Calculated properties

When the (110) surface of PdCdSb (F-43m) is calculated with DFT-r2SCAN, the work function Φ is 4.61 eV. When the (1 2 0) NbMoC surface (Fdd2, no. 43) is calculated with DFT-r2SCAN, the work function Φ is 4.36 eV. When the (11-20) ScMgIn surface (P6_3/mmc, no. 194) is calculated with DFT-r2SCAN, the work function Φ is 4.05 eV. We ran DFT-PBEsol on the (11-22) MgZn2-type TiZn2 surface and found that its work function Φ is 4.24 eV. We ran DFT-r2SCAN on the (0 0 1) Mn2Pd3Sn surface (C2/m, no. 12) and found that its work function Φ is 3.90 eV. When the (1 0 3) NiRh3Zn4 surface (P4/mmm, no. 123) (nonmagnetic calculation) is calculated with DFT-r2SCAN, the work function Φ is 4.63 eV. We ran DFT-r2SCAN on the (10-12) V2RuN surface (P6_3/mmc, no. 194) and found that its work function Φ is 4.13 eV. We ran DFT-r2SCAN on the (0 1 0) orthorhombic Mn2B surface and found that its work function Φ is 3.86 eV. We ran r2SCAN+rVV10 on the (1 0 3) NdPt2In7 surface (I4/mmm, no. 139) and found that its work function Φ is 3.69 eV. When the (0 0 1) TbAgGa2 surface (Pnma, no. 62) is calculated with DFT-r2SCAN, the work function Φ is 3.49 eV. When the (01-12) Al2TiN3 surface (P-3m1, no. 164) is calculated with DFT-r2SCAN, the work function Φ is 2.71 eV. When the (3 1 2) V-phase Ti4Ni4Si7 surface (nonmagnetic calculation) is calculated with DFT-r2SCAN, the work function Φ is 4.47 eV. We ran DFT-r2SCAN on the (1 1 1) NbNi surface (Cmcm, no. 63) (nonmagnetic calculation) and found that its work function Φ is 4.42 eV. When the (1 1 2) MoCoAs surface (Pnma, no. 62) is calculated with DFT-r2SCAN, the work function Φ is 4.59 eV. We ran DFT-r2SCAN on the (1 0 1) NiIn5 surface (Pmma, no. 51) (nonmagnetic calculation) and found that its work function Φ is 4.31 eV. When the (2 2 1) WTc2Si surface (Fm-3m, no. 225) is calculated with DFT-r2SCAN, the work function Φ is 4.42 eV.